Calculated properties

Q: What does DFT (LDA) give for a 5-layer stack of BN in Ab Bc Ca Bc Ca stacking (site order: bottom to top, uppercase = anion) (remark: not checked against measurements)?
A: The in-plane lattice constant held at the single-layer value is 2.489 Å, the electrostatic potential difference (vacuum above minus vacuum below) is 298.9 mV and the 2D polarization P_z (+z upward, normal to the layers) is 2.647 pC/m.

Task: estimate the rev-vdW-DF2//r2SCAN+rVV10 result for Ru(EtCp)2 adsorbed on amorphous SiO2 with 2.1 OSiMe3 and 2.1 OH per nm² (undissociated, 0.69 molecules/nm²) (remark: not checked against measurements; one small patch, and a learned potential made the glass).
Answer: E_ads (negative for stable adsorption) -0.75 eV

Q: What does DFT-r2SCAN give for Chevrel-phase Mo3S4 (r2SCAN lattice parameters and atomic positions)?
A: The ρλ along the a axis at constant λ is 37.1 ×10⁻¹⁶ Ω m², the product of bulk resistivity and electron mean free path for current along c, with constant mean free path is 32.1 ×10⁻¹⁶ Ω m² and the ratio λ/⟨σ⟩ of mean free path to direction-averaged conductivity (constant λ) is 35.3 ×10⁻¹⁶ Ω m².

Q: What does DFT-r2SCAN give for a Zn atom (bonded to 4 O; 3.49 Å from the defect) at an O vacancy (charge 0; the missing O was bonded to 1 In, 1 Ga and 1 Zn; nearest metals In at 1.4 Å, Ga at 1.4 Å, Zn at 2.6 Å, Zn at 3.4 Å and Zn at 3.5 Å) in a-InGaZnO4 (low density, 5.24 g/cc) (remark: not checked against measurements; a learned potential made the glass; with the core hole its sign may differ)?
A: The initial-state contribution to the Zn 1s binding energy shift from the average over Zn atoms in the defect-free film is 0.19 eV and the initial-state Zn 1s core-level binding energy shift relative to the same atom in the defect-free structure is 0.12 eV.

Task: estimate the r2SCAN+rVV10 result for pyridine adsorbed on fluorinated monoclinic HfO2(-111), with 18.3 F per nm² (coverage 0.76 per nm², intact) (remark: the surface is metastable, as it has a lower form; a bond of the surface opens).
Answer: length of the shortest adsorbate-to-surface N-Hf bond 2.40 Å and largest change in C–N bond distance upon adsorption 0.011 Å

Q: What does DFT-r2SCAN give for Sb replacing Si at the (131) twin boundary in C54-phase TiSi2 (most stable site, one solute atom per 0.73 nm², with a the shortest axis and c the longest)?
A: The shortest Sb-Si distance from the solute is 2.66 Å, the shortest Sb-Ti distance from the solute is 2.67 Å, the Bader partial charge of the Sb impurity atom is -0.47 e and the Voronoi atomic volume of segregated Sb is 15.9 Å3.

Task: estimate the optB88-vdW//rev-vdW-DF2 result for the reaction CN* → C* + N* on Ru(0001) precovered with 3.9 CN per nm² (1.02 nm² cell) (remark: not checked against measurements).
Answer: ΔE_rxn (species adsorbed separately) -0.43 eV

Q: What does r2SCAN + T-matrix and Boltzmann transport give for the point defect Bi_P in InP (neutral, defect concentration 1 × 10²⁰ cm⁻³) (remark: this method missed its lab check)?
A: The decrease in the lattice contribution to the thermal conductivity at 300 K is 66 % and the increase in inverse thermal conductivity at 300 K is 30 m K/kW.

Task: estimate the PBEsol on r2SCAN+rVV10 geometries result for Y in place of Hf paired with a vacancy of O at the 180° domain wall on (010) in polar orthorhombic (Pca21) HfO2 (with the tetragonal pattern reversed and the polar layers in register, which is locally Pbca, charge +1, defect at (0, 0, 0) and (0.25, -0.25, -0.25) of the non-polar parent's cell, 3-fold O site, one defect per 53 Å² of wall) (remark: not checked against measurements; the defect partly reverses its neighbours; the defect changes its form as the wall passes; a layer can be half reversed, so the wall's places are only nominal; uncorrected for its images' field, which can attract the wall).
Answer: defect binding energy at the domain wall, where positive values favor binding -0.053 eV

Q: What does PBE0-D3(BJ)//ωB97X-D3(BJ) give for dissociative electron attachment to gas-phase BH2(NCO) producing BH2⁻ and NCO (remark: not checked against measurements; a ground state's spin is unsure)?
A: The thermodynamic threshold energy at 0 K is 5.47 eV.

Q: What does BEEF-vdW on rescaled rev-vdW-DF2 geometries give for Mg in place of one Rh atom in the top plane of the Rh(111) surface (remark: the same calculation in rev-vdW-DF2 missed its lab check on pure metals)?
A: The reaction energy ΔE for host + Mg(s) → Mg-substituted host + Rh(s) is -1.33 eV and the segregation energy E_seg with respect to the same type of site at a depth of 4.3 Å (negative if this site is favoured) is -0.68 eV.

Task: estimate the PBE0-D3(BJ)//ωB97X-D3(BJ) result for the gas-phase dissociative electron attachment e⁻ + MoOCl(NMe2) → MoOCl⁻ + NMe2 (remark: not checked against measurements; a ground state's spin is unsure).
Answer: thermodynamic threshold energy at 0 K 1.98 eV

Task: estimate the DFT-r2SCAN result for hcp Re in P63/mmc (remark: not checked against measurements; the lattice has imaginary phonons at 295 K in one or more functionals).
Answer: S_F,open/S_F,total 72 %, closed electron pockets, proportion of FS area 8 % and closed hole pocket share of the Fermi surface area 19 %

Q: What does dielectric-dependent range-separated hybrid r2SCAN give for a single Pt atom adsorbed on a free-standing β-arsenene monolayer (remark: a charge is only barely stable)?
A: The most stable charge state for E_F at midgap is 0.00 e, the highest accessible stable charge state q is 1 e and the lowest stable charge state is -2 e.

Q: What does harmonic transition-state theory on RPBE//rev-vdW-DF2 give for the CH2CNCH* + O* → CH2CNC* + OH* step on the (111) surface of Ir?
A: The lg(k_f/s⁻¹) at 200 °C, site-normalised, unit coverages is -2.4, the lg(k_f/s⁻¹) at 300 °C, site-normalised, unit coverages is 0.3, the lg(k_f/s⁻¹) at 400 °C, site-normalised, unit coverages is 2.2 and the log10 of the reverse reaction rate per site in s⁻¹ at unit coverages and 300 °C is 4.7.

Q: What does HSE06 (relaxed in HSE06) give for one added water molecule (whole or as two hydroxyls) in amorphous In-Zn oxide (In:Zn = 1:3) (remark: a learned potential made the glass; not checked against measurements, and a related check on crystals missed; the sites that gave a value needn't be typical)?
A: The standard deviation over sites beside voids of the energy as two hydroxyls less that as the whole molecule is 0.23 eV.

Task: estimate the scalar-relativistic r2SCAN result for a pair of neutral Sb and Ba atoms in vacuum (best candidate found for the electronic ground state).
Answer: HOMO level at 2.4 Å separation -3.67 eV and HOMO level at 2.6 Å separation -3.46 eV

Q: What does r2SCAN+rVV10 give for the reaction La-O + HF → La-F + H-O of one molecule with one La-O bond in amorphous LaAlO3 (at one 2.5 Å bond picked as typical, with the attacked La bonded to 6 O, and the leaving O to 1 Al and 3 La at angles of 94°, 98° and 141° to the bond) (remark: a learned potential made the glass)?
A: The calculated zone-centre energy gap of the cell prior to the molecule's arrival is 4.14 eV.

Task: estimate the PBEsol on HSE06 geometries result for interstitial Hf in diamond cubic Si in Fd-3m (charge +2, spin 1, about C3v symmetry, nucleus: Si with 4 Si at 2.35 to 2.36 Å, 5.96 Å from the atom with the most spin, mean of 3 alike) (remark: the ground state is unsure; the isotropic part lacks core polarization).
Answer: ²⁹Si a_iso -7.67 MHz and anisotropic ²⁹Si hyperfine constant b (A∥ = a + 2b) -0.35 MHz

Q: What does transition-state theory on rev-vdW-DF2//r2SCAN+rVV10 give for the reaction O-H* + Si2H6 → O-SiH3* + SiH4 on a-Si2N2O surface with 1.7 NH2 nm⁻², 3.4 OH nm⁻² and 3.4 NH nm⁻² (surface cell area 1.18 nm², p = 10 Pa) (remark: this method missed its lab check on sticking probabilities; its edge-sharing tetrahedra may be unusually reactive; one patch of a glass that a learned potential made; the slab has a lower form; with estimated vibrations)?
A: The log₁₀ of the net reaction rate per surface site (s⁻¹) at 150 °C, side reactions ignored is -14.3, the log₁₀ of the net reaction rate per surface site (s⁻¹) at 250 °C, side reactions ignored is -11.5, the log₁₀ of the net reaction rate per surface site (s⁻¹) at 350 °C, side reactions ignored is -9.7 and the log₁₀ of the net reaction rate per surface site (s⁻¹) at 450 °C, side reactions ignored is -8.3.

Task: estimate the DFT-r2SCAN result for an O atom (bonded to 3 In; to 3 In and 1 Zn without the defect; 2.55 Å from the defect) at an O vacancy holding one H (charge -1; as H on metal; the missing O was bonded to 2 In and 2 Zn; nearest metals In at 2.2 Å, In at 2.2 Å, Zn at 2.5 Å, Zn at 2.9 Å and Zn at 3.0 Å) in a-In–Ga–Zn–O with cation ratio In:Ga:Zn = 2:1:2 (remark: such values missed their lab check; a learned potential made the glass; it may ionize in a larger cell; metals trap two of the electrons, and in HSE06 such forms are almost never as stable as charge +1; includes a lasting rearrangement of the glass).
Answer: NQCC C_Q for ¹⁷O 3.92 MHz and asymmetry parameter of the nuclear quadrupole interaction 0.40

Task: estimate the r2SCAN+rVV10 result for Hf0.5Zr0.5O2 in the orthorhombic Pbcn structure with 12.5% Lu and 12.5% Ta substitution on the cation sublattice (fully relaxed Hf12Zr12Lu4Ta4O64 supercell, one special quasi-random structure) (remark: not checked against measurements).
Answer: energy relative to the polar orthorhombic Pca2_1 phase 63.4 meV per formula unit

Task: estimate the DD-RSH-CAM result for the point defect Si_O in cubic Y2O3 (remark: an unsure finite-size correction; the host's gap may be too wide).
Answer: trap level E_t − E_v (5+/6+) 3.09 eV and trap depth E_c − E_t (5+/6+) 3.99 eV

Q: What does r2SCAN+rVV10 give for P42/nmc-phase ZrO2 (tetragonal) (polar-phase (011) in-plane lattice, ε_∥ = +2%, this phase in its lowest-energy epitaxial orientation) (remark: not checked against measurements)?
A: The shortest axis of the pseudocubic unit cell is 5.083 Å, the intermediate-length cell edge in the pseudocubic setting is 5.084 Å and the longest edge of the pseudocubic cell is 5.376 Å.